DFT results

crystal  symmetry  system  functional  remark  result  measured
lutetium orthophosphate  I41/a  (0 0 1) surface plane, film 8.2 angstroms in thickness  HLE16  -  computed energy gap 6.20 eV  bulk LuPO4 (I41/amd): band gap = 8.3 eV
BaCu2InS4  I-42m  -  N12  -  density of states within about 0.4 eV of the Fermi energy 0.344 states/eV per atom  -
GaCdPd6  P-6m2  -  r2SCAN-L  -  computed energy gap 0.00 eV  -
Ga2Pd2ScY  P-3m1  (11-20) surface plane, film 8.8 angstroms in thickness  PBEsol  -  density of states within about 0.2 eV of the Fermi energy 0.842 states/eV per atom  -
RuMnNbTi  P4mm  (1 1 0) surface plane, film 15.0 angstroms in thickness  r2SCAN  -  average nearest-neighbour interatomic distance 2.563 angstrom; film thickness measured between the outermost atomic centers 13.09 angstrom; closest atom–atom distance 2.388 angstrom  -
Li3NbO4  Pmn21  -  PBEsol  -  electron band mass 3.30 mₑ  -
WTa2N3  P-6m2  (11-20) surface plane, film 8.7 angstroms in thickness  LDA  -  work function φ 4.48 eV  -
InAlGaP2As  C2  -  r2SCAN  -  harmonic mean of the directional hole effective masses 0.243 mₑ; G_VRH 43.21 GPa; VRH-averaged elastic modulus E 109.2 GPa; InAl2P2As–InGa2P2As mixing energy (Imm2 endmembers as reference) 1.831 meV per atom; Poisson's ratio νH in the Hill approximation 0.263; Vickers hardness predicted by an empirical model 6.525 GPa  -
Tl2BeGeTe4  I-42m  (0 0 1) surface plane, film 16.4 angstroms in thickness  r2SCAN+SOC  doubtful: it includes the strain energy of another functional's geometry  surface energy per unit area 0.52 J m-2  -
SnPS3  -  tin-site thallium (Tl_Sn) in a sheet, 16.7% Tl substitution  SCAN  -  work function φ 5.77 eV  -
calcium iridate  -  (001) surface slab, ≈10 Å thick, O → S substitution at the outermost O sites  r2SCAN  doubtful  work function φ 4.46 eV  -
4H-germanium  -  copper on a lattice site (Cu_Ge) (site 2 of 2), 1 of 32 replaced  WC  -  computed HOMO-LUMO energy gap ΔEHL 0.000 eV  -
alpha-Si3N4  P31c  Mn substituting for Si (site 1 of 2), 1 in 24  r2SCAN+rVV10  -  total spin magnetic moment of the cell 3 μ_B; maximum site-projected spin moment 2.348 μ_B  -
Co2Si3  -  (0001) surface slab, ≈9 Å thick, Si → Ge substitution at the outermost Si sites  PBEsol  -  density of states within about 0.2 eV of the Fermi energy 0.716 states/eV per atom  -
Rh3Nb  Pm-3m  (1 1 1) surface plane, film 4.4 angstroms in thickness  HSE06  -  computed energy gap 0.00 eV  -
FeRuTiGe  F-43m  neutral germanium-site vacancy (V_Ge), simulation box of 32 atoms  LDA  doubtful: the moment doesn't fit the electron count, so bands are partly filled on this k-mesh  computed HOMO-LUMO energy gap ΔEHL 0.000 eV  -